When Ni6Sn2Si (space group No. 189) is calculated with r2SCAN, the Drude plasma energy ħΩ_p is 3.33 eV, the rms band velocity at the Fermi level is 4.64 ×10⁵ m/s, the ρ0 × λ is 20.8 ×10⁻¹⁶ Ω m², the minimum plasma frequency is 3.12 eV, the ħω_p (max) is 3.73 eV and the ρ × λ (best axis) is 16.3 ×10⁻¹⁶ Ω m².

When Rb3Ce3MgSe8 (space group No. 166) is calculated with r2SCAN+rVV10, the volume per atom is 32.6 Å³ per atom.

When ScNiCuAl (space group No. 216) is calculated with r2SCAN, the reflectance trough wavelength is 410 nm and the dip reflectance is 34 %.

When Mn3Co8Si5 (space group No. 221) is calculated with r2SCAN, the log-log slope of magnetic moment versus volume is 0.32 and the bulk modulus (K) is 237 GPa.

We ran r2SCAN+U+rVV10 on NiMnI4 (space group No. 166) and found that its elastic tensor component C11 is 62.5 GPa, its elastic tensor component C12 is 18.6 GPa, its elastic tensor component C13 is 7.3 GPa, its elastic tensor component C33 is 25.2 GPa, its elastic tensor component C44 is 6.3 GPa and its elastic tensor component C14 is -1.1 GPa.

We ran r2SCAN on Hf8Pd3Cu (space group P4/mmm) and found that its calculated Eg^SOC is 0.00 eV.

When GeSeBr (space group C2/m) is calculated with r2SCAN+rVV10 shifted to the HSE06 gap, the n(589 nm) at 59° from c is 2.44, the index of refraction at 589 nm along a principal axis tilted 17° from a is 2.48 and the nb(589 nm) is 2.49.

We ran r2SCAN+rVV10 on BiPdScSe3 (space group No. 11) and found that its principal EFG component Vzz at the Bi site is -37.4 ×10²¹ V/m², its Bi-site field-gradient asymmetry parameter is 0.53, its modulus of the bismuth nuclear quadrupole coupling e²Qq/h is 382 MHz, its position of the highest-frequency peak in the bismuth NQR spectrum is 62.1 MHz, its principal EFG component Vzz at the Sc site is 1.50 ×10²¹ V/m² and its Sc-site field-gradient asymmetry parameter is 0.23.

When CrV2Se4S2 (space group No. 156) is calculated with r2SCAN + spin-orbit coupling, the magnetocrystalline anisotropy constant is -0.74 MJ/m³ and the MCA energy is -0.28 meV per magnetic atom.

When Ba4AlNbO8 (space group Cmmm) is calculated with r2SCAN, the me* is 1.30 m_0.

When C10H12MnN2O8S2 (space group P21/c) is calculated with r2SCAN+rVV10, the shortest H–O bond length is 0.98 Å, the shortest H–C bond length is 1.08 Å, the shortest N–C bond length is 1.34 Å, the shortest C–C bond length is 1.39 Å, the shortest O–S bond length is 1.46 Å and the shortest Mn–O bond length is 2.16 Å.

When Y2GaSn2 (space group No. 12) is calculated with r2SCAN, the mean atoms-in-molecules (AIM) charge on Y is 1.55 e, the mean atoms-in-molecules (AIM) charge on Ga is -0.74 e and the mean atoms-in-molecules (AIM) charge on Sn is -1.18 e.

When CsTlCuCl6 (space group No. 5) is calculated with HSE06, the calculated Eg (direct) is 3.31 eV and the calculated Eg^SOC is 2.94 eV.

We ran r2SCAN on MgHf2Zr2 (space group No. 15) and found that its absorptive part of the interband relative permittivity at 3 eV is 16 and its absorptive part of the interband relative permittivity at 5 eV is 6.1.

We ran r2SCAN on LaInGa (space group No. 74) and found that its shortest Ga–Ga bond length is 2.50 Å, its shortest In–Ga bond length is 2.62 Å and its shortest La–Ga bond length is 3.37 Å.

We ran r2SCAN+rVV10 on C16H14N2OS (space group No. 4) and found that its me* is 21.00 m_0.

We ran r2SCAN on K4Ni(N3)6·2H2O (space group P-1) and found that its ΔHf is -0.20 eV atom⁻¹.

When K2Fe(SeO4)2·2H2O (space group No. 2) is calculated with r2SCAN+U, the electron effective mass me* at 14° from a is 0.54 m_0, the effective electron mass at 13° to the [111] direction is 0.59 m_0 and the [01−1]-direction electron mass is 0.69 m_0.

When Hf3Co2 (space group No. 71) is calculated with r2SCAN, the Hf 5d projected DOS at the Fermi level (states/eV per Hf atom) is 0.90 and the Co 3d projected DOS at the Fermi level (states/eV per Co atom) is 0.76.

We ran HSE06 on LiHf2VF11 (space group C2/m) and found that its calculated E_gap is 3.87 eV.

We ran r2SCAN shifted to the HSE06 gap on PdS2O7 (space group No. 14) and found that its refractive index extrapolated to infinite wavelength is 1.79, its high-frequency dielectric constant ε∞ is 3.20, its 589 nm refractive index is 1.84, its static electronic birefringence is 0.156, its birefringence Δn at 589 nm is 0.191 and its reciprocal dispersive power is 17.

We ran r2SCAN+rVV10 on C6H24F2N12O10P2 (space group No. 1) and found that its number of 2p electrons per carbon atom in filled states is 1.8, its centre of gravity of the occupied C 2p states with respect to the top of the valence band is -6.09 eV, its number of 1s electrons per hydrogen atom in filled states is 0.5, its centre of gravity of the occupied H 1s states with respect to the top of the valence band is -7.34 eV, its number of 3p electrons per phosphorus atom in filled states is 1.1 and its centre of gravity of the occupied P 3p states with respect to the top of the valence band is -4.91 eV.

When SrNi3Ge2 (space group No. 194) is calculated with r2SCAN, the ΔHf is -0.46 eV atom⁻¹.

We ran r2SCAN on Pd2Ag6Au (space group No. 136) and found that its calculated E_gap is 0.00 eV.

When Y2AuSi2 (space group No. 127) is calculated with r2SCAN, the mean atoms-in-molecules (AIM) charge on Y is 1.61 e, the mean atoms-in-molecules (AIM) charge on Au is -1.27 e and the mean atoms-in-molecules (AIM) charge on Si is -0.97 e.

When ordered SrSn0.5Ge0.5 (space group No. 38) is calculated with r2SCAN, the ħω_p (intraband, unscreened) is 2.50 eV, the minimum unscreened ħω_p over polarizations is 1.64 eV, the lowest plasmon energy ħω_pl is 11.58 eV, the solar absorptance of an opaque sample is 61 %, the visible light transmittance of a 10 nm film is 25 % and the hyperbolic bandwidth is 0.00 eV.

We ran r2SCAN+rVV10 on Sn5TeSe4 (space group C2/m) and found that its Sn 5s projected DOS at the Fermi level (states/eV per Sn atom) is 0.001, its Sn 5p projected DOS at the Fermi level (states/eV per Sn atom) is 0.006, its Te 5s projected DOS at the Fermi level (states/eV per Te atom) is 0.002, its Te 5p projected DOS at the Fermi level (states/eV per Te atom) is 0.002 and its Se 4p projected DOS at the Fermi level (states/eV per Se atom) is 0.002.

We ran r2SCAN on TmCo2Ge2 (space group I4/mmm) and found that its Drude plasma energy ħΩ_p is 3.16 eV, its rms band velocity at the Fermi level is 4.15 ×10⁵ m/s, its ρ0 × λ is 21.6 ×10⁻¹⁶ Ω m², its minimum plasma frequency is 3.08 eV, its ħω_p (max) is 3.20 eV and its ρ × λ (best axis) is 20.4 ×10⁻¹⁶ Ω m².

We ran r2SCAN on U2Co3Si5 (space group Ibam) and found that its number of 3p electrons per silicon atom in filled states is 2.7 and its centroid of the occupied Si 3p PDOS (EF = 0) is -3.93 eV.

When SrY3In2 (space group Pmc21) is calculated with r2SCAN, the ΔHf is -0.44 eV atom⁻¹.

We ran r2SCAN on ScZr4Ti (space group No. 2) and found that its principal EFG component Vzz at the Sc site is 2.64 ×10²¹ V/m², its Sc-site field-gradient asymmetry parameter is 0.71, its modulus of the scandium nuclear quadrupole coupling e²Qq/h is 14.1 MHz, its position of the highest-frequency peak in the scandium NQR spectrum is 2.85 MHz, its principal EFG component Vzz at the Ti site is -1.71 ×10²¹ V/m² and its Ti-site field-gradient asymmetry parameter is 0.93.

When Ba12CaAu6 (space group No. 204) is calculated with r2SCAN, the ΔHf is -0.51 eV atom⁻¹.